Ir2ReO6 (P42/mnm)
functional: DFT (r2SCAN)
modulus of elasticity in shear: 98 GPa
Young's modulus E: 264 GPa

Mo2SeS3 (Pnma)
functional: DFT (r2SCAN)
modulus of elasticity in shear: 28 GPa
Young's modulus E: 67 GPa

KSiTe2 (P-421c)
functional: r²SCAN+rVV10
modulus of elasticity in shear: 5 GPa
Young's modulus E: 13 GPa

In2CdCsAs3 (P42/mmc)
functional: DFT (r2SCAN)
modulus of elasticity in shear: 13 GPa
Young's modulus E: 36 GPa

stannite-type HgCu2SiTe4
functional: r²SCAN+rVV10
modulus of elasticity in shear: 24 GPa
Young's modulus E: 63 GPa

Zr8Si8Sb3AsTe4 (Cmm2)
functional: DFT (r2SCAN)
modulus of elasticity in shear: 66 GPa
Young's modulus E: 162 GPa

In5LiSe8 (R-3m)
functional: DFT (r2SCAN)
modulus of elasticity in shear: 22 GPa
Young's modulus E: 57 GPa

GaTi8C4 (I4/m)
functional: DFT (r2SCAN)
modulus of elasticity in shear: 72 GPa
Young's modulus E: 186 GPa

Al2Sc2Te5 (P63/mmc)
functional: r²SCAN+D4
modulus of elasticity in shear: 16 GPa
Young's modulus E: 40 GPa

Li2GeO3 (Cmc21)
functional: DFT (r2SCAN)
modulus of elasticity in shear: 45 GPa
Young's modulus E: 112 GPa

Ir2Ru6V (Cmcm)
functional: DFT (r2SCAN)
modulus of elasticity in shear: 197 GPa
Young's modulus E: 493 GPa

Ga2Ru3Sb5 (I-43m)
functional: r²SCAN+rVV10
modulus of elasticity in shear: 93 GPa
Young's modulus E: 228 GPa

LaIr2Si2 (I4/mmm)
functional: DFT (PBEsol)
modulus of elasticity in shear: 107 GPa
Young's modulus E: 264 GPa

Y6BaK4S12 (C2/m)
functional: r²SCAN+rVV10
modulus of elasticity in shear: 28 GPa
Young's modulus E: 69 GPa

double perovskite AlSr2SbO6
functional: r²SCAN+rVV10
modulus of elasticity in shear: 122 GPa
Young's modulus E: 299 GPa

Ni4MnRe2As4TeO26 (P3)
functional: r²SCAN+U+rVV10
modulus of elasticity in shear: 62 GPa
Young's modulus E: 153 GPa

BeFe4As2 (I4/mcm)
functional: DFT (r2SCAN)
modulus of elasticity in shear: 68 GPa
Young's modulus E: 171 GPa

LiScZr15O31 (P1)
functional: DFT (r2SCAN)
modulus of elasticity in shear: 91 GPa
Young's modulus E: 234 GPa

Cd3Zr2 (I4/mmm)
functional: DFT (PBEsol)
modulus of elasticity in shear: 29 GPa
Young's modulus E: 78 GPa

Zr5Hf3ScLi18N17 (P1)
functional: DFT (r2SCAN)
modulus of elasticity in shear: 113 GPa
Young's modulus E: 264 GPa

Al3Rh4Mo23 (P4/mmm)
functional: DFT (r2SCAN)
modulus of elasticity in shear: 110 GPa
Young's modulus E: 289 GPa

BeSi34B2C36 (Cm)
functional: DFT (r2SCAN)
modulus of elasticity in shear: 200 GPa
Young's modulus E: 463 GPa

Li2PbMgSn2O8 (P43212)
functional: DFT (r2SCAN)
modulus of elasticity in shear: 61 GPa
Young's modulus E: 151 GPa

CrMg2O5 (C2/m)
functional: DFT (r2SCAN)
modulus of elasticity in shear: 33 GPa
Young's modulus E: 83 GPa

YTl8NaTe6 (I4/m)
functional: r²SCAN+rVV10
modulus of elasticity in shear: 15 GPa
Young's modulus E: 38 GPa

Pt6SnTe (I4mm)
functional: DFT (r2SCAN)
modulus of elasticity in shear: 47 GPa
Young's modulus E: 130 GPa

Nb19CsSb5Te4 (P4mm)
functional: r²SCAN+rVV10
modulus of elasticity in shear: 22 GPa
Young's modulus E: 56 GPa

ZnSn5P6O24 (R3)
functional: DFT (r2SCAN)
modulus of elasticity in shear: 34 GPa
Young's modulus E: 84 GPa

Pa2GeO6 (P-1)
functional: DFT (r2SCAN)
modulus of elasticity in shear: 47 GPa
Young's modulus E: 122 GPa

Na2TiO3 (Cmc21)
functional: DFT (r2SCAN)
modulus of elasticity in shear: 19 GPa
Young's modulus E: 50 GPa

NiV2O10P2 (P21/c)
functional: r²SCAN+U
modulus of elasticity in shear: 61 GPa
Young's modulus E: 155 GPa

Ca3SiO5 (P4/nmm)
functional: DFT (r2SCAN)
modulus of elasticity in shear: 58 GPa
Young's modulus E: 149 GPa
expt.: Ca3SiO5 (phase not stated): Young's modulus 135 GPa